CuFeSe₂ (copper iron selenide) (#111); r²SCAN; stiffness matrix element C11 72.1 GPa; stiffness matrix element C12 28.7 GPa; stiffness matrix element C13 27.1 GPa; stiffness matrix element C33 55.3 GPa; stiffness matrix element C44 21.4 GPa; stiffness matrix element C66 24.8 GPa